Calculated properties

Crystal	Space group	Case	Theory	Remark	Voronoi atomic spin population ρ [electrons]	l = 0 projected spin population in the atom's PAW sphere [electrons]	Spin-up minus spin-down p occupation in the atom's PAW sphere [electrons]	d contribution to the site's PAW-sphere spin magnetisation [electrons]
diamond cubic silicon	Fd-3m, cubic	point defect Cu(Si), charge +1, spin 1, about C3v symmetry, nucleus: Si with 3 Si at 2.34 to 2.38 Å and 1 Cu at 2.35 Å, 2.35 Å from the atom with the most spin, mean of 3 alike	HSE	the ground state is unsure	0.254	0.014	0.101	0.004